DFT results

Compound; Theory; Remark; E_seg relative to the same defect in bulk NiSi (negative = bound) [eV]
diffusion of the interstitial H along the (011) twin boundary in MnP-type NiSi; RPBE; not checked against measurements; -0.11